Ga7AlN5As3 (space group Cm) / DFT (LDA) / density of states within about 0.4 eV of the Fermi energy: 0.097 states/eV per atom
Fe1 Sn2 (space group Fmmm) / DFT-PBEsol / density of states within about 0.4 eV of the Fermi energy: 0.541 states/eV per atom / largest atomic spin magnetic moment: 1.687 μ_B [measured: Fe1 Sn2 (C16 (CuAl2 type), I4/mcm): ordered moment = 1.64 μB (for Fe, 5 K)]
Zr3TiCu2Au6 (space group I4mm) / DFT-PBEsol / density of states within about 0.4 eV of the Fermi energy: 0.536 states/eV per atom / spin polarization around the Fermi energy: 14.45 % / largest atomic spin magnetic moment: 0.509 μ_B / energy of mixing ΔE_mix (reference states: Zr₂CuAu₃ and Ti₂CuAu₃, both in space group P4mm): 8.047 meV/atom
orthorhombic RuB₂, point defect Si_Ru, 6.25% Si doping / HSE12 / density of states within about 0.4 eV of the Fermi energy: 0.138 states/eV per atom
Al12 Cu1 Ni1 (space group R3̄) / DFT-r2SCAN / density of states within about 0.4 eV of the Fermi energy: 0.377 states/eV per atom / energy of mixing ΔE_mix (reference states: NiAl₆ and CuAl₆, both in space group R3̄): -0.193 meV/atom
Cu2Sb-type MnAlGe (space group P4/nmm) / r²SCAN+rVV10 / density of states within about 0.4 eV of the Fermi energy: 0.335 states/eV per atom / spin polarization around the Fermi energy: 33.66 % / largest atomic spin magnetic moment: 2.581 μ_B [measured: ordered moment = 1.7 μB (Cu2Sb type, for Mn, M(I) site)]
Hf2 S4 Se2 Ta1 (space group P3̄m1), point defect Bi_S (site 2 of 2), on 1 of 16 sublattice sites / r²SCAN+D3(BJ) / density of states within about 0.4 eV of the Fermi energy: 0.292 states/eV per atom
CoNi2Cu2 (space group P-3m1) / DFT-PBEsol / density of states within about 0.4 eV of the Fermi energy: 0.914 states/eV per atom / spin polarization around the Fermi energy: -54.30 % / largest atomic spin magnetic moment: 1.702 μ_B